We ran r2SCAN on a Zn atom (bonded to 4 O at 1.89 to 2.10 Å) in a-InGaZnO4 at a low density of 5.24 g/cm³ (quenched, defect-free, sample ID 1) (remark: such values missed their lab check; a learned potential made the glass) and found that its C_Q (e²qQ/h) of ⁶⁷Zn is -25.7 MHz and its EFG asymmetry parameter η is 0.62. We ran r2SCAN on HSE06 geometries on a H interstitial defect adjacent to C at a substitutional site (H_i–C_Si) in diamond cubic elemental silicon (charge 0, spin 1/2, about C3v symmetry, nucleus: H with 1 C at 1.12 Å, part of the defect, 2.14 Å from the atom with the most spin) and found that its ¹H isotropic hyperfine coupling constant is -28.9 MHz, its electron–nuclear dipolar coupling A_dip of ¹H (A∥ = A_iso + 2A_dip) is 17.9 MHz and its net unpaired spin inside the atomic Voronoi polyhedron is 0.124 electrons. We ran ωB97M-V//ωB97X-D3(BJ) on the gas-phase dissociation CHFBrI⁻ (in loosely held pieces) → CHFI + Br⁻ (remark: not checked against measurements) and found that its 0 K dissociation energy is 0.78 eV. We ran r2SCAN on Mo self-diffusion in bulk Mo (remark: this method missed its lab check) and found that its formation energy of a Mo vacancy, E_f^vac is 3.06 eV and its energy of formation of a Mo self-interstitial is 7.97 eV. When a C atom (in C2F3O2; bonded to 2 O and C) of the adsorbed product of the step OH* + CF3COOH → O2CCF3* + H2O on OH-terminated amorphous SiO2 (4.1 OH nm⁻²) (surface coverage 0.69 nm⁻²) is calculated with PBEsol ΔSCF on r2SCAN+rVV10 geometries (remark: not checked against measurements; one small patch, and a learned potential made the glass; the surface is metastable, as it has a lower form; the product may have lower forms; less sure, as electrons probably drifted into a level that the hole pulls down), the C 1s core-level shift (CLS) from the line of C with bonds to 2 O and to C in gas-phase CF3COOH is -0.63 eV. We ran DD-PBE0 on HSE06 geometries on a Ti interstitial defect (Ti_i) in 4H-carborundum (P63mc) (4H polytype, charge +1, spin 3/2, about C3v symmetry, nucleus: C with 4 Si at 1.84 to 1.98 Å and 1 Ti at 2.12 Å, 2.12 Å from the atom with the most spin, mean of 3 alike) and found that its A_iso(¹³C) is -2.17 MHz, its ¹³C anisotropic hyperfine parameter b (A∥ = a + 2b) is -1.27 MHz and its net unpaired spin inside the atomic Voronoi polyhedron is 0.141 electrons. When the ligand transfer F* + SiCl3(CH3) → Cl* + SiFCl2(CH3), which hands Cl to a top Zn atom (originally bonded to 4 F and 1 O) on fluorinated hexagonal wurtzite (P6_3mc) ZnO(10-10) with 11.9 F/nm² (1.34 nm² supercell) is calculated with transition-state theory on HSE06-D3(BJ)//r2SCAN+rVV10 (remark: r2SCAN+rVV10 missed its lab check on barriers; the surface is metastable, as it has a lower form), the common logarithm of the reaction frequency per free site in s⁻¹ at 150 °C, gas supplied at 1 Torr is -0.4, the common logarithm of the reaction frequency per free site in s⁻¹ at 250 °C, gas supplied at 1 Torr is -0.3, the common logarithm of the reaction frequency per free site in s⁻¹ at 350 °C, gas supplied at 1 Torr is -0.1, the log10 of the kinetic constant in s⁻¹ for the adsorbed molecule passing over the barrier at 150 °C is 4.4, the log10 of the kinetic constant in s⁻¹ for the adsorbed molecule passing over the barrier at 250 °C is 5.8 and the log10 of the kinetic constant in s⁻¹ for the adsorbed molecule passing over the barrier at 350 °C is 6.7. We ran r2SCAN+rVV10//rev-vdW-DF2 on CHOH adsorbed on Ru(0001) precovered with 1.3 (EtCp) per nm² (1.59 nm² cell) (remark: the same calculation in rev-vdW-DF2 missed its lab check on clean surfaces; an adsorbed state may be short-lived; the clean surface's cell may differ in width) and found that its ΔΔE_ads vs. clean surface (positive = weaker binding) is 0.15 eV. When Cl on O's site in amorphous In-Ga oxide (In:Ga = 2:1) (at an O site originally bonded to Ga at 1.85 Å, Ga at 1.87 Å, In at 2.30 Å, Fermi level at the conduction band minimum, against ½Cl2 and ½O2) is calculated with r2SCAN (remark: a learned potential made the glass; not checked against measurements; one site in one model; may include the glass's own relaxation), the formation energy in charge state +1 is 1.23 eV. We ran r2SCAN-D4/SMD//B3LYP-D4 on F⁻-assisted hydrolysis of the Si–N bond in the silicon nitride cluster model SiF3-NHSiH3 in aqueous solution (3 additional explicit H₂O, etchant at 1 mol L⁻¹, associative reaction path) (remark: this method missed its lab check; the change with temperature is unreliable; another path, with a much lower barrier, may be taken instead; ωB97M-V's Si-N barriers are far below those from measured etch rates) and found that its log10 of the per-bond transition state theory rate in s⁻¹ at 80 °C in 1 M etchant is 3.1. We ran transition-state theory on HSE06-D3(BJ)//r2SCAN+rVV10 with a ωB97M-V cluster correction on the etch step (*Ge)2GeCl2 + Cl2(g) → (*Ge)GeCl3 + *GeCl (Cl2 breaking the Ge-Ge back bond; once the site has reacted with 1 Cl2) on mono-Cl-terminated Ge(100)-(2×1) (one Cl bonded to each dimer atom) (1.28 nm² supercell) (remark: r2SCAN+rVV10 missed its lab check on barriers; a lower path may exist; includes the strain of a crowded layer) and found that its common logarithm of the reaction frequency per free site in s⁻¹ at 25 °C, gas supplied at 1 Torr is -9.0, its common logarithm of the reaction frequency per free site in s⁻¹ at 250 °C, gas supplied at 1 Torr is -4.1, its common logarithm of the reaction frequency per free site in s⁻¹ at 600 °C, gas supplied at 1 Torr is -1.4, its log10 of the kinetic constant in s⁻¹ for the adsorbed molecule passing over the barrier at 25 °C is -2.8 and its log10 of the kinetic constant in s⁻¹ for the adsorbed molecule passing over the barrier at 250 °C is 3.4. We ran RPBE//r2SCAN+rVV10 on the reaction As2(g) → As2* (adsorption of a growth species) on GaAs(110) surface without adsorbates (1.35 nm² supercell) (remark: not checked against measurements) and found that its adsorption energy Ead (more negative means stronger binding) is -0.52 eV. We ran rev-vdW-DF2 on CCCC* → 2 C2* on the Ru/Si-terminated (110) surface of CsCl-type RuSi (remark: this method missed its lab check; the surface itself rearranges) and found that its activation energy (Ea) relative to the adsorbed reactant state is 1.19 eV. When H randomly substituted for C in titanium monocarbide (TiC) (Fm-3m) (c = 12.0/100 per lattice site, or 24% relative to C sites only, static ions, directional average) is calculated with r2SCAN + Kubo-Greenwood on PBEsol geometries (remark: not checked against measurements), the ρ0 is 206 μΩ·cm and the ratio of residual resistivity ρ0 to defect content is 17 μΩ cm per % of sites. When an O atom (neighbours Ga at 1.89 Å (which has 3 O), Ga at 1.91 Å (4 O), Ga at 2.04 Å (5 O); 2.72 Å from the defect) at an O vacancy holding one H (charge 0; as H on metal; the missing O was bonded to 3 Ga; nearest metals Ga at 1.8 Å, Ga at 2.0 Å, Ga at 2.7 Å, Ga at 3.1 Å and Ga at 3.4 Å) in a-In-Ga-O (cation ratio In:Ga = 1:5) is calculated with r2SCAN (remark: a learned potential made the glass; this form is never the stable one in HSE06), the atomic s spin population ρs in the PAW sphere is 0.010 electrons and the spin-up minus spin-down p occupancy of the atom's PAW sphere is 0.058 electrons. When a H interstitial defect (H_i) in monoclinic hafnium dioxide (charge +1, C1 symmetry, atom: the defect's H, with 1 O and 1 Hf as neighbours) is calculated with r2SCAN, the on-site force constant along the stiffest axis (all other atoms fixed) is 42.5 eV/Å², the middle eigenvalue of the on-site force-constant matrix with all other atoms held fixed is 3.16 eV/Å², the smallest eigenvalue of the on-site force-constant matrix with all other atoms held fixed is 2.09 eV/Å² and the harmonic zero-point energy difference (H minus D) is 89 meV.